Simulation summary

Calculations on Zn3Al6SiP4Se8 (space group P2) with DFT (r2SCAN) yield a net spin moment of 0.0 Bohr magnetons per atom.
With r²SCAN+rVV10, we obtain for B2MoS4 (space group R3) a calculated Eg of 1.6 eV.
Calculations on K3Sr2Ca2Bi3F20 (space group Cmm2) with hybrid DFT (HSE06) yield a calculated Eg of 6.1 eV.
With r²SCAN+U, we obtain for LiNbO3-type NiO3Ti(11-23) a surface energy σ of 1.7 J/m^2.
With r²SCAN+rVV10, we obtain for Cu3HgMg3O8Sb (space group R-3m) a formation energy from the elements of -1.8 eV/atom.
With DFT (r2SCAN), we obtain for Tc2Ti (space group Cmmm) a calculated Eg of 0.0 eV.
Calculations on BaF6Nb (space group R-3m) with DFT (r2SCAN) yield a calculated Eg of 0.7 eV.
With r²SCAN+rVV10, we obtain for Cs4Ge11Si12 (space group Pm-3n) a cell volume per atom of 22 Å³ per atom.
Calculations on wurtzite CuI with hybrid DFT (HSE06) yield a calculated direct band gap of 2.64 eV, a calculated Eg^SOC of 2.41 eV, a volumetric mass density of 5.58 g/cm3 and a signed distance to the hull of all other phases (positive above) of -72 meV per atom. In the lab, CuI (marshite, sphalerite type, F-43m) shows a density of 5.71 g/cm³ (299 K, X-ray diffraction). In the lab, CuI (sphalerite, F-43m) shows a band gap of 2.95 eV (298 K, direct). In the lab, CuI (γ, zincblende, F-43m) shows a band gap of 3.12 eV (0 K, direct).
With DFT (r2SCAN), we obtain for ScNi3Cu2 (space group R3m) a formation energy from the elements of -0.3 eV/atom.
With DFT (r2SCAN), we obtain for Ta10C9 (space group C2/m) a cell volume per atom of 12 Å³ per atom.
With r²SCAN+U, we obtain for AlBeCuO4 (space group Pnma) a formation energy from the elements of -2.3 eV/atom.
Calculations on AgNiO2 (space group P1) with DFT (r2SCAN) yield a volumetric mass density of 6.69 g/cm3, a signed distance to the hull of all other phases (positive above) of 88 meV per atom, a cohesion energy of 4.02 eV/atom and a N(EF) of 0.08 per eV per atom.
With hybrid DFT (HSE06), we obtain for BaMgTe2 (space group R-3m) a calculated direct band gap of 2.57 eV and a calculated Eg^SOC of 1.88 eV.
Calculations on α-Cs2MoO4 (space group Pnma) with DFT (r2SCAN) yield an elastic shear modulus of 8 GPa and a Young's modulus of 21 GPa.
Calculations on AgBa2O6W (space group I4/m) with r²SCAN+U yield a formation energy from the elements of -2.4 eV/atom.
Calculations on HgSSe3Zn3 (space group Cm) with r²SCAN+rVV10 yield a formation energy from the elements of -0.7 eV/atom.
With DFT (r2SCAN), we obtain for Heusler GeMnRh2(211) (space group Fm-3m) a surface energy σ of 1.8 J/m^2.
With r²SCAN+rVV10, we obtain for Bi4Na3Te8(01-15) (space group P-3m1) a surface energy σ of 0.3 J/m^2.
Calculations on CsTa2O5F (space group I-4m2) with hybrid DFT (HSE06) yield a calculated direct band gap of 5.45 eV.
Calculations on Lu3O6Y (space group R3) with DFT (r2SCAN) yield an elastic shear modulus of 73 GPa and a Young's modulus of 191 GPa.
With r²SCAN+U, we obtain for Cs2NiW3O12 (space group R32) a formation energy from the elements of -2.0 eV/atom.
Calculations on Mg3O2Sc9 (space group P-3m1) with DFT (r2SCAN) yield a formation energy from the elements of -0.9 eV/atom.
Calculations on Mg3Ni2Sn (space group Fd-3m) with r²SCAN+rVV10 yield a calculated Eg of 0.0 eV.